{"formula": "La1 P2 Se6 Tl1", "sg": "P2₁/c, no. 14", "xc": "DFT (r2SCAN)", "formation enthalpy [eV/atom]": -0.84}
{"formula": "Ag3 Sr7", "sg": "P6₃mc, no. 186", "xc": "DFT (r2SCAN)", "formation enthalpy [eV/atom]": -0.17}
{"formula": "sodium ditellurite", "sg": "C2/c, no. 15", "xc": "DFT (r2SCAN)", "formation enthalpy [eV/atom]": -1.45}
{"formula": "FeB-type hafnium monosilicide", "xc": "r²SCAN+rVV10", "formation enthalpy [eV/atom]": -0.88, "measured": "formation enthalpy -142 kJ/mol (298 K)"}
{"formula": "Ca7 Mg24 O32 Zn1", "sg": "Fmmm, no. 69", "xc": "r²SCAN0", "formation enthalpy [eV/atom]": -2.92}
{"formula": "Nb5 Sb4", "sg": "I4/m, no. 87", "xc": "r²SCAN+rVV10", "formation enthalpy [eV/atom]": -0.38}
{"formula": "eta carbide (Fe₂C)", "xc": "DFT (r2SCAN)", "formation enthalpy [eV/atom]": 0.20, "measured": "Fe2C (phase not stated): formation enthalpy 20.6 kJ/mol, or 0.0712 eV/atom (298 K)"}
{"formula": "As2 La1 P3", "sg": "P2₁/m, no. 11", "xc": "r²SCAN+rVV10", "formation enthalpy [eV/atom]": -0.66}
{"formula": "chromium diselenide", "sg": "P3̄m1, no. 164", "xc": "rev-vdW-DF2", "formation enthalpy [eV/atom]": -0.46}
{"formula": "P3 Ti4", "sg": "I4̄3d, no. 220", "xc": "DFT (r2SCAN)", "formation enthalpy [eV/atom]": -1.25}
{"formula": "Al2 Pt3 Y1", "sg": "P6₃/mmc, no. 194", "xc": "DFT (r2SCAN)", "formation enthalpy [eV/atom]": -1.26}
{"formula": "Cu1 La1 Pd1 Si2", "sg": "I4̄m2, no. 119", "xc": "DFT (r2SCAN)", "formation enthalpy [eV/atom]": -0.79}
{"formula": "Ba1 Mo2 O9 Te1", "sg": "P2₁, no. 4", "xc": "r²SCAN+rVV10", "formation enthalpy [eV/atom]": -2.22}
{"formula": "Ag1 Cd1 In1 S3", "sg": "Cm, no. 8", "xc": "HSE06+D3", "formation enthalpy [eV/atom]": -0.58}
{"formula": "As1 Au1 Sb2", "sg": "P4mm, no. 99", "xc": "DFT (r2SCAN)", "formation enthalpy [eV/atom]": 0.01}
{"formula": "Nb2 O8 Sr3", "sg": "R3̄m, no. 166", "xc": "HSEsol", "formation enthalpy [eV/atom]": -3.02}
{"formula": "Ga2 Ge2 O7", "sg": "C2/c, no. 15", "xc": "DFT (r2SCAN)", "formation enthalpy [eV/atom]": -1.91}
{"formula": "Ba24Sr11ZrO36", "sg": "Pmmm", "xc": "DFT (r2SCAN)", "formation enthalpy [eV/atom]": -2.81}
{"formula": "C2 N3 Sc8", "sg": "C2/m, no. 12", "xc": "DFT (r2SCAN)", "formation enthalpy [eV/atom]": -1.26}
{"formula": "Ba1 In3 Pt2", "sg": "C2/m, no. 12", "xc": "DFT (r2SCAN)", "formation enthalpy [eV/atom]": -0.72}
{"formula": "Ba4 Hf1 O6", "sg": "R3̄c, no. 167", "xc": "hybrid DFT (HSE06)", "formation enthalpy [eV/atom]": -2.93}
{"formula": "Se5 V1", "sg": "P1̄, no. 2", "case": "NSP calculation", "xc": "r²SCAN+rVV10", "formation enthalpy [eV/atom]": -0.38}
{"formula": "BiSc7In8Se16", "sg": "C2/m", "xc": "DFT (r2SCAN)", "formation enthalpy [eV/atom]": -1.24}
{"formula": "In2 Se3 Zr1", "sg": "P2₁/m, no. 11", "xc": "r²SCAN+rVV10", "formation enthalpy [eV/atom]": -0.96}
{"formula": "C1 Cl2 N2 Sr2", "sg": "C2/m, no. 12", "xc": "r²SCAN+rVV10", "formation enthalpy [eV/atom]": -1.87}
{"formula": "K1 Rb1 S3 Si1", "sg": "C2/m, no. 12", "xc": "hybrid DFT (HSE06)", "formation enthalpy [eV/atom]": -1.23}
{"formula": "Be2 N3 P1", "sg": "Cmc2₁, no. 36", "xc": "DFT (r2SCAN)", "formation enthalpy [eV/atom]": -1.17}
{"formula": "La1 Nb1 Si1", "sg": "P4/nmm, no. 129", "xc": "DFT-PBEsol", "formation enthalpy [eV/atom]": -0.57}
{"formula": "cesium cadmium nitrite", "sg": "R3, no. 146", "xc": "r²SCAN+rVV10", "formation enthalpy [eV/atom]": -0.77}
{"formula": "Bi1 Ga1 O3", "sg": "R3c, no. 161", "xc": "DFT (r2SCAN)", "formation enthalpy [eV/atom]": -1.64}
{"formula": "N2 Sc1 Ti1", "sg": "R3̄m, no. 166", "xc": "r²SCAN+rVV10", "formation enthalpy [eV/atom]": -2.15}
{"formula": "magnesium indium telluride", "sg": "R3̄m, no. 166", "xc": "r²SCAN+rVV10", "formation enthalpy [eV/atom]": -0.52}